Computed values

BeRbSb (P6₃/mmc), temperature: 300 | PET-MAD, anharmonic (SCPH), static frequency at 300 K, on a structure that the potential relaxed and DFT didn't | static frequency of the lowest optical mode at Γ at 300 K by SCPH in a learned potential: 42 cm⁻¹
chalcopyrite zinc tin antimonide, temperature: 300 | PET-MAD, anharmonic (SCPH), static frequency at 300 K, on a structure that the potential relaxed and DFT didn't | static frequency of the lowest optical mode at Γ at 300 K by SCPH in a learned potential: 54 cm⁻¹
InTlRh₃Se₂ (R-3m), temperature: 300 | PET-OMAD, anharmonic (SCPH), static frequency at 300 K (on a structure that the potential relaxed and DFT didn't) | static frequency of the lowest optical mode at Γ at 300 K by SCPH in a learned potential: 69 cm⁻¹
lead(II) bromide (I4₁/amd), temperature: 300 | PET-OMAD, anharmonic (SCPH), static frequency at 300 K (on a structure that the potential relaxed and DFT didn't) | static frequency of the lowest optical mode at Γ at 300 K by SCPH in a learned potential: 24 cm⁻¹
BaAg₂SiTe₄ (I-42m), temperature: 300 | PET-OMAD, anharmonic (SCPH), static frequency at 300 K (on a structure that the potential relaxed and DFT didn't) | static frequency of the lowest optical mode at Γ at 300 K by SCPH in a learned potential: -15 cm⁻¹